First-principles data

1. ordered Hf$_{0.5}$Zr$_{0.5}$O$_{2}$ (#7), tungsten substituting for hafnium paired with aluminum substituting for zirconium (W$_{Hf}$–Al$_{Zr}$), polar orthorhombic phase, Hf and Zr in alternate (001) planes, charge -1, spin 1, about C1 symmetry, nucleus: Zr with 7 O at 2.04 to 2.28 Å, 3.46 Å from the atom with the most spin: r²SCAN on HSE06 geometries (remark: hardly checked against measurements for such a metal; the isotropic part lacks core polarization; in a test radical the isotropic part was over 25% off the all-electron value) axial ⁹¹Zr hyperfine coupling b (A∥ = a + 2b) -0.31 MHz
2. m-ZrO$_{2}$, yttrium substituting for zirconium paired with chlorine substituting for oxygen (Y$_{Zr}$–Cl$_{O}$), charge +1, spin 1/2, on the O site with 3 Zr at a mean 2.09 Å, about C1 symmetry, nucleus: Zr with 6 O at 2.02 to 2.30 Å and 1 Cl at 2.47 Å, 2.3 Å from the atom with the most spin: HSE06 (remark: this charge is never the stable one; the isotropic part lacks core polarization) axial ⁹¹Zr hyperfine coupling b (A∥ = a + 2b) -0.38 MHz